DFT results

1. Mg3ZnGa4 in P-1, neutral Zn-on-Ga antisite, 32-atom cell, from the pure elements: vdW-DF2 (remark: doubtful: it includes the strain energy of another functional's geometry) defect formation energy -0.23 eV
2. BaPdSb2 in P21/m, neutral interstitial B atom (B_i), 32-atom cell, μi = μi(pure element): DFT-PBEsol defect formation energy 2.96 eV
3. Ca2ZnGa3Al4 in P-4m2, neutral Ga vacancy (4-fold site), 30-atom cell, from the pure elements: DFT-HSE06 (remark: doubtful: it includes the strain energy of another functional's geometry) defect formation energy 1.01 eV
4. CaPt3B in Pm, neutral vacant Ca site (VCa), 30-atom cell, μi = μi(pure element): DFT-PBEsol defect formation energy 3.41 eV
5. RhAg7 in Fm-3m, neutral vacant Ag site (VAg) (next to 12 Ag), 32-atom supercell, Ag-rich conditions: DFT-r2SCAN defect formation energy 0.79 eV
6. Sr2TiPd3As4 in P-4m2, neutral Pd-on-Ti antisite (PdTi), 40-atom cell, μi = μi(pure element): DFT-PBEsol defect formation energy 0.55 eV
7. PdAu in C2/m, neutral O interstitial, 36-atom cell, Pd-rich: mBEEF (remark: doubtful: it includes the strain energy of another functional's geometry) defect formation energy 0.69 eV
8. Y8ZnTe4Se3 in R-3m, neutral Te-on-Y antisite (next to 3 Se and 3 Te), 32-atom cell, from the pure elements: r²SCAN+SOC (remark: doubtful: it includes the strain energy of another functional's geometry) defect formation energy 2.17 eV
9. In8Te3Se3S2 in Pm, neutral S-on-In antisite (SIn) (site 8 of 8), 32-atom cell, μi = μi(pure element): rVV10 defect formation energy 1.46 eV
10. MgSc3N in P1, neutral vacant Sc site (VSc) (site 3 of 6), 30-atom cell, μi = μi(pure element): DFT (LDA) (remark: doubtful: it includes the strain energy of another functional's geometry) defect formation energy 1.69 eV
11. Nb5C4N in R-3m, neutral vacant C site (VC) (site 2 of 2), 40-atom cell, μi = μi(pure element): DFT-HSE06 (remark: doubtful: it includes the strain energy of another functional's geometry) defect formation energy 0.28 eV
12. K3Cu2F7 in I4/mmm, neutral F vacancy (site 3 of 3), 24-atom cell, from the pure elements: DFT-PBEsol defect formation energy 3.10 eV